Calculated properties

Sn4Se3S in No. 6 | r2SCAN+rVV10 | E_above_hull 3 meV per atom | cohesive energy Ec 3.62 eV atom⁻¹ | density 5.81 g cm⁻³ | energy of formation including the spin-orbit interaction -0.476 eV atom⁻¹
Sr2CuB2O6 in No. 14, (001) face, terminated by 2 O over SrB, from the bulk band edges | DFT-r2SCAN | IP 4.74 eV
BaTeO3 in P21/m, (011) surface, ending in Te over O | DFT-r2SCAN | specific surface energy 0.38 J/m^2
LiZn(CO3)(OH) in Pmn21, Mg on Li's site, in the growth that favours it most | r2SCAN with HSE06 band edges (remark: further charges may be stable) | E_form (EF at midgap) 1.21 eV
La2NCl3 in No. 72, (110) face, terminated by half a plane of Cl over Cl | DFT-r2SCAN | outward shift δz of outer Cl atoms with respect to mid-slab -0.18 Å
Ti2Tb2O5S2 in No. 139, missing titanium atom (V_Ti) | r2SCAN with HSE06 band edges (remark: 4f levels left out) | (-4/-3) charge transition level above the VBM 0.46 eV | (-4/-3) charge transition level below the CBM 1.44 eV
AuTe2F in No. 8, (001) face, terminated by Te over F | r2SCAN+rVV10 | work function 4.43 eV
La3AlCrS7 in P21, (10-1) surface, ending in 0.5 S (out of LaS) over half a plane of Cr, S, S, LaS0.5 (out of LaS) and LaS, from the bulk band edges | DFT-HSE06 | CBM depth below vacuum 3.32 eV
tin dioxide in No. 60, (010) face, terminated by 2 O over 2 Sn | DFT-r2SCAN | specific surface energy 1.68 J/m^2
LuNi4B in P6/mmm, dilute Cu solute | DFT-r2SCAN (remark: it replaces Ni; with a chemical potential of -0.3 eV for the replaced atom) | solution energy referenced to the solute's elemental chemical potential -0.35 eV
AgTlSe in No. 62, (100) face, terminated by half a plane of Tl over AgSe, AgSe and 2 Tl, from the bulk band edges | DFT-HSE06 | IP 4.31 eV
Hf7Ca2O16 in No. 148, antisite calcium on the hafnium sublattice (Ca_Hf), 18f site at (0.0, 0.37, 0.89) | DFT-HSE06 (remark: further charges may be stable) | acceptor ionization energy (-1/0) 0.55 eV | (-1/0) charge transition level below the CBM 5.42 eV | (-2/-1) charge transition level above the VBM 1.05 eV | (-2/-1) charge transition level below the CBM 4.93 eV
GdxDy1−xVO3 (x = 0.75) in No. 62, random-alloy phase | r2SCAN+U | mean magnitude of ms(Gd) within atomic spheres, neglecting the 4f moments on Dy 6.84 Bohr magnetons | mean magnitude of ms(V) within atomic spheres, neglecting the 4f moments on Dy 1.50 Bohr magnetons
HZO in No. 7, silicon on the hafnium site complexed with fluorine on the oxygen site (Si_Hf–F_O), compositionally ordered alloy | DFT-r2SCAN (remark: some electrons of F_O–Si_Hf(-5) may be the host's own; F_O–Si_Hf(-5) may not be converged) | metastable (-5/-4) charge transition level above the VBM 4.67 eV
2H-tin disulfide, missing tin atom (V_Sn), under the most favorable growth conditions for the defect | r2SCAN+rVV10 with HSE06 band edges | E_f(q = -3, EF = E_VBM) 9.35 eV | E_f(q = -4, EF = E_VBM) 11.74 eV
strontium thiocyanate in No. 15, fluorine on the sulfur site (F_S) | r2SCAN with HSE06 band edges | unpaired electron count at charge +1 0.00 | unpaired electron count at charge 0 1 | unpaired electron count at charge -1 0.00